formula	theory	remark	Hirshfeld atomic charge q(Rh) in the product [e]
gas-phase oxidative addition RhCp + HBr → RhHCpBr	ωB97X-D3(BJ)	-	0.29
the gas-phase oxidative addition RhH(CO)3 + PH3 → RhH2(PH2)(CO)3	ωB97X-D3(BJ)	-	0.20
homogeneous gas reaction in which RhCl₃ oxidatively adds Si₂H₆ to afford Rh(SiH₃)₂Cl₃	ωB97X-D3(BJ)	a species has a lower, rearranged form; an atom bridges the metal and another atom in the product; a species is a high-lying triplet, not what would really form	0.35
the gas-phase oxidative addition Rh(CH2CHCH2)(CO) + N2H4 → Rh(CH2CHCH2)(NH2)2(CO)	ωB97X-D3(BJ)	a species has a lower, rearranged form	0.40
gas-phase oxidative addition Rh(EtCp) + HF → RhH(EtCp)F	ωB97X-D3(BJ)	-	0.36